DFT results

compound & symmetry & case & theory & remark & result & experiment \\
\hline
orthorhombic In1 Zn2 & Cmcm, orthorhombic & - & r²SCAN & - & volume 18.3 Å³ per atom & - \\
rhombohedral Bi2 S3 & R$\bar{3}$c, rhombohedral & +1.6% uniaxial strain along [0001], other dimensions held & SevenNet-0 (machine-learned potential) & without LO-TO splitting & highest optical phonon frequency at Γ 286 cm^-1 & - \\
orthorhombic Bi1 Hg1 Na2 & Cmcm, orthorhombic & on the lattice of Na2AuBi & r²SCAN & doubtful & DOS within ~0.2 eV of E$_{F}$ 0.372 states/eV per atom & - \\
orthorhombic Ga1 La2 Pt1 & Amm2, orthorhombic & - & SevenNet-l3i5 (machine-learned potential) & without LO-TO splitting & highest optical phonon frequency at Γ 138 cm^-1 & - \\
hexagonal Cu1 Ga1 Zn2 & P6$_{3}$/mmc, hexagonal & on the lattice of RhZn2Ga & r²SCAN & - & mean nearest-neighbor separation 2.511 Å; mean distance d$_{avg}$ of the 11 nearest atoms from the Cu site 2.650 Å & - \\
orthorhombic Al3 Au5 Pd1 Zr3 & Imm2, orthorhombic & - & r²SCAN & - & a 4.566 Å; lattice parameter b 13.97 Å; lattice constant c 6.709 Å; calculated density 11.22 g cm⁻³; mean nearest-neighbor separation 2.778 Å & - \\
YTlGeI6 & P312 & - & r²SCAN & - & a 7.762 Å; lattice constant c 7.567 Å; calculated density 4.741 g cm⁻³; mean nearest-neighbor separation 3.067 Å & - \\
cubic Ag3 S4 Ti1 Tl1 & P$\bar{4}$3m, cubic & - & vdW-DF3-opt2 & - & E$_{form}$ -0.62 eV/atom & - \\
monoclinic ordered In$_{0.25}$Al$_{0.5}$Ga$_{0.25}$Te$_{0.25}$Se$_{0.75}$ & Cm, monoclinic & - & HSE06+D3(BJ) & - & K$_{0}$ 33 GPa & - \\
tetragonal Ir1 Mo2 & I4/mmm, tetragonal & - & vdW-DF2 & - & DOS within ~0.2 eV of E$_{F}$ 0.655 states/eV per atom; Fermi-surface average of v$_{F}$ 5.033 10⁵ m/s; Drude ħω_p (rms average over x, y and z) 5.852 eV; in-plane Drude plasma frequency 6.153 eV; c-axis unscreened plasma energy 5.198 eV; direction-averaged resistivity scaling figure of merit (ρ$_{0λ}$) 9.472 10⁻¹⁶ Ω m² & - \\
NiPd2In3 & P-3m1 & - & DFT-LDA & - & E$_{form}$ -0.39 eV/atom & - \\
tetragonal ordered Cd$_{0.4}$Zn$_{0.6}$Te & I$\bar{4}$m2, tetragonal & - & WC & - & calculated energy gap 0.77 eV & Cd0.4Zn0.6Te (alloy, zinc blende, F-43m): optical gap 1.7 eV (film, direct; thermally evaporated, annealed at 400 C in Ar, UV-VIS-NIR spectroscopy) \\